1. reaction Ti(CH3)2Cp2* → Ti(CH2)(CH3)Cp2* + H* on Si-terminated C54-TiSi2(111) precovered with 2.8 (Cp) per nm², surface cell area 1.82 nm²: RPBE//rev-vdW-DF2 (remark: the layer rearranges into a higher form than its reference, and a lower one may exist; any barrier to entering the layer is left out) energy of the activated complex relative to the reactant in the gas phase 2.49 eV
2. clean (110) surface of tantalum, C atom (in C6H18HfN3; bonded to 3 H and N; C-N 1.44 Å) of the adsorbed product of the step Hf(NMe2)4 → Hf(NMe2)3* + NMe2*, adsorbed at an areal density of 0.81/nm²: r²SCAN+rVV10 (remark: the product may have lower forms) minimum bond distance r_min(C–H) 1.09 Å, C-H bond length (max) 1.10 Å, perpendicular height above the outermost heavy atom of the adsorbate-free substrate 4.2 Å
3. reactant complex of the gas-phase abstraction Ir(acac)(cod) + CH3 → Ir(CH3C(O)CHC(CH2)O)(cod) + CH4, doublet; acac: acetylacetonate, cod: 1,5-cyclooctadiene: ωB97M-V//ωB97X-D3(BJ) (remark: not checked against measurements) enthalpy at 298 K with respect to the infinitely separated reactants -75.9 kJ mol⁻¹
4. clean β-Ga₂O₃ (010) surface, ordered monolayer of the alcohol C4H10O (R-OH → RO* + H*, R = butyl, H* on a surface anion), surface density 1.46 molecules per nm², 1 in each cell: rev-vdW-DF2 (remark: this kind of calculation missed its lab check; includes a rearrangement of the surface) d_SAM (top uncoated-surface atom to top adsorbate atom, excl. H) 3.3 Å
5. *CH₃CH₂OH → *CH₃CH₂O + *H on CO*-precovered Ru(0001), 9.8 CO* nm⁻², surface cell area 1.02 nm²: harmonic transition-state theory on r²SCAN+rVV10//rev-vdW-DF2 (remark: the same calculation in rev-vdW-DF2 missed its lab check on clean surfaces' barriers; the barrier may be too high, as the path starts above the reactants' lowest state) log10 of the forward rate constant in s⁻¹ at 200 °C 3.1, log10 of the forward rate constant in s⁻¹ at 300 °C 4.9, log10 of the forward rate constant in s⁻¹ at 400 °C 6.1, lg(k_rev/s⁻¹) at 300 °C, site-normalised, unit coverages 0.3
6. SiO₂ on polar-face GaN, O atom (bonded to 2 Si at 1.59 to 1.60 Å with an angle of 154°; 4.3 Å from the defect's centre; 1.4 Å into the amorphous SiO2 from the interface at the N face (000-1) of GaN) at an O vacancy (charge 0; 1.3 Å into the amorphous SiO2 from the interface at the N face (000-1) of GaN) in a stack: r²SCAN ΔSCF on HSE06 geometries (remark: atoms' shifts narrowly missed their lab check; one small model of the interface) O 1s CLS vs. the same atom with the defect absent 0.03 eV
7. PtAl2 [Fm-3m], Be on Pt's site, rich limits set by the pure elements or spontaneous vacancies, ignoring other compounds: optB86b-vdW on r²SCAN geometries (remark: not checked against measurements) dissolution energy of Be from bulk Be (Pt-rich) 2.66 eV, dissolution energy of Be from bulk Be (Al-rich) 0.01 eV
8. substitutional Si_(1−x)Zn_x (Fd-3m, x = 3.12%, [Zn] = 1.5×10²¹ cm⁻³), regularly spaced neutral dopants, constrained to the pristine r2SCAN cell, no SO coupling: LAK on r²SCAN geometries (remark: not checked against measurements) E_VBM − EF of the pure host at equal hole concentration with a homogeneous compensating background charge 0.589 eV
9. clean wurtzite ZnO(10-10) surface, etch step (*F)(*O)3ZnF → the surface without it + ZnF2(g) (ZnF2 leaving; once the site has reacted with 2 HF), 1.34 nm² surface cell: HSE06-D3(BJ)//r²SCAN+rVV10 calculated Eg of the thin slab before reaction, surface states included 2.55 eV, position of the slab's highest filled level prior to reaction, with the vacuum level set to zero -7.17 eV, position of the slab's lowest empty level prior to reaction, with the vacuum level set to zero -4.62 eV, calculated thin-slab band gap including surface states after the reaction step and removal of any gaseous product 2.52 eV, E_HOMO of the reacted slab (E_vac = 0, any gas product removed) -6.20 eV, lowest unoccupied orbital energy ε_LUMO of the slab relative to E_vac (post-step, any volatile product removed) -3.68 eV
10. (0001)-oriented α-Al₂O₃ with its surface hydroxylated to 15.3 bridging OH per nm², C atom (bonded to 3 H and Al; C-Al 2.03 Å) of intact adsorbed Al2Me6, adsorbed at an areal density of 0.73/nm²: r²SCAN ΔSCF on r²SCAN+rVV10 geometries (remark: its lab check passed, but had no case like this; partly dissociated, with a bond stretched by over 18%) C 1s core-level binding energy (CLBE, from the surface's pre-adsorption vacuum level, aligned to one measured peak) 288.00 eV
11. a-GaZnO (Ga:Zn = 5:1), H atom (neighbours Ga at 1.54 Å (which has 3 O), Zn at 2.23 Å (4 O); nearest O at 2.63 and 2.66 Å) at an O vacancy holding one H (charge 0; as H on metal; the missing O was bonded to 2 Ga and 1 Zn; nearest metals Ga at 1.6 Å, Zn at 2.1 Å, Ga at 2.8 Å, Ga at 3.1 Å and Ga at 3.2 Å): DFT (r2SCAN) (remark: a learned potential made the glass; this form is never the stable one in HSE06) s contribution to the local spin moment in the PAW sphere 0.002 electrons
12. amorphous In-Ga oxide (In:Ga = 2:1), O atom (bonded to 4 In; 3.81 Å from the defect) at an O vacancy (charge +2; the missing O was bonded to 2 In and 1 Ga; nearest metals Ga at 2.6 Å, In at 2.6 Å, In at 2.8 Å, In at 3.2 Å and In at 3.4 Å): DFT (r2SCAN) (remark: not checked against measurements; a learned potential made the glass; includes a lasting rearrangement of the glass; without the cell's charged background, about 0.2 eV higher per unit of positive charge; with the core hole its sign may differ) initial-state O 1s core-level binding energy shift relative to the O average in the defect-free film -0.14 eV, initial-state O 1s core-level binding energy shift relative to the same atom in the defect-free structure -0.19 eV
13. magnesia, Nb_Mg defect, charge +2, spin 1/2, about D4h symmetry, nucleus: O with 1 Nb at 2.00 Å and 5 Mg at 2.18 to 2.27 Å, 2.0 Å from the atom with the most spin, mean of 2 alike: r²SCAN on HSE06 geometries CQ(¹⁷O) 0.53 MHz, Voronoi atomic spin population ρ -0.005 electrons
14. a bilayer of SnSSe (Se-Sn-S from the bottom) on SnS2 in AbC AcB stacking, sites lettered from the bottom, anions in capitals, strained to a common lattice: HSE06 on r²SCAN+rVV10 geometries (remark: not checked against measurements) calculated bandgap 1.44 eV
15. a-InGaZnO (In:Ga:Zn = 2:1:3), In atom (bonded to 5 O; to 6 O without the defect; 2.58 Å from the defect) at an O vacancy holding two H (charge 0; as two H on metals; the missing O was bonded to 4 In; nearest metals In at 2.2 Å, In at 2.3 Å, In at 2.4 Å, In at 2.8 Å and Zn at 3.0 Å): HSE06 on r²SCAN geometries (remark: such values missed their lab check, which had only other elements; a learned potential made the glass; the sign means little, as η is near 1) indium-115 quadrupolar coupling C_Q -209 MHz
16. single-silanol-terminated (101) surface of α-cristobalite SiO₂ with a hydroxyl density of 4.9 nm⁻², etch step (*NH)SiF(CH3)2 + HF(g) → *NH2 + SiF2(CH3)2(g) (HF breaking the last Si-N back bond), 1.63 nm² surface cell: HSE06-D3(BJ)//r²SCAN+rVV10 calculated Eg of the thin slab before reaction, surface states included 6.88 eV, position of the slab's highest filled level prior to reaction, with the vacuum level set to zero -7.90 eV, position of the slab's lowest empty level prior to reaction, with the vacuum level set to zero -1.02 eV, calculated thin-slab band gap including surface states after the reaction step and removal of any gaseous product 6.97 eV, E_HOMO of the reacted slab (E_vac = 0, any gas product removed) -8.25 eV, lowest unoccupied orbital energy ε_LUMO of the slab relative to E_vac (post-step, any volatile product removed) -1.28 eV
17. aqueous cleavage of the Sn-O bond of Sn(CH3)(OH)2-OSn(OH)2CH3 (a cluster model of a tin-oxo resist) by oxalic acid, plus 3 explicit H2O, etchant conc. 1 M, route beginning with attachment of the incoming group to the metal: r²SCAN-D4/SMD//B3LYP-D4 (remark: this method missed its lab check; the change with temperature is unreliable; the metal has fewer neighbors than in many solids, so may react far more easily than its film; the metal may hold too few waters; ωB97M-V's barriers on metals are below measured ones; forms with a further bridge, which can be much lower, were left out) common logarithm of the transition-state theory (TST) rate per bond per second in 1 molar etchant at 80 °C 7.3
18. rutile titania [P4₂/mnm, No. 136], Co_Ti defect, charge 0, spin 1/2, about C1 symmetry, nucleus: Ti with 6 O at 1.88 to 2.01 Å, 3.5 Å from the atom with the most spin: PBEsol on HSE06 geometries (remark: a lower, rearranged state exists) Voronoi atomic spin population ρ 0.000 electrons
19. gallium(III) nitride, V_N-Zn_Ga complex, M_tot = 1 μ_B at q = +1, M_tot = 0 μ_B at q = 0: r²SCAN + one-dimensional multiphonon theory with HSE06 coupling (remark: one charge is never the lowest (negative U); other routes probably dominate; such values missed their lab check badly, and real capture can be far faster) electron-capture cross section of the +1 charge state at 300 K, direct multiphonon process 2.8e-17 cm²
20. HfF4(100), ligand transfer F* + TiCl4 → Cl* + TiFCl3, which hands Cl to a top Hf atom (originally bonded to 6 F; already with 2 Cl in place of as many F), 1.52 nm² cell: r²SCAN+rVV10 (remark: this method missed its lab check on barriers; a higher saddle may lie on the way; other bonds change too; the barrier may be largely the molecule's release from another site; the saddle may be that of another motion) reaction barrier with respect to the adsorbed reactant 0.70 eV, transition-state energy relative to the separated reactants -0.28 eV, reverse activation energy from the adsorbed products 0.26 eV, Ea,overall (largest rise from any state to a later one, incl. desorption) 1.58 eV
21. monoclinic HfO2 [P21/c], Ta on Hf's site next to interstitial H, charge -1, C1 symmetry, local vibrational mode: the 3rd highest of 3: RPBE at r²SCAN's lattice harmonic vibrational frequency 990 1/cm
22. β-Si3N4(10-10) with 4.5 NH2 and 4.5 NH per nm², etch step (*N)3Si(NH2) + HCl(g) → (*N)2SiCl(NH2) + *NH (HCl breaking the Si-N back bond), 1.32 nm² cell: rev-vdW-DF2//r²SCAN+rVV10 (remark: not checked against measurements) reaction energy from separated reactants to product 0.46 eV, reaction energy E_rxn of product formation at the best site located, referenced to infinitely separated reactants 0.33 eV
23. a 2-atom Zn cluster on bare NiAl(110), lowest form found, unreacted with the surface: RPBE (remark: the same calculation in r2SCAN+rVV10 missed its lab check) −E_form per atom of the adsorbed cluster, relative to isolated adatoms (positive = stable) 0.03 eV, reaction energy for cluster(N) → cluster(N−1) + isolated adatom, all adsorbed 0.07 eV, energy per metal atom referenced to the bulk phase of the metal 0.04 eV, average energy per atom needed to remove all atoms of the cluster from the surface to vacuum as free atoms 0.70 eV
24. Be and Sn co-doped wurtzite AlN (25% and 25% of cation sites, respectively), unstressed, one Al₂₄Be₁₂Sn₁₂N₄₈ SQS, +P to −P along the lowest unconstrained path located, 48 f.u. switched: HSE06 on r²SCAN+rVV10 geometries calculated bandgap (at the transition state) 2.73 eV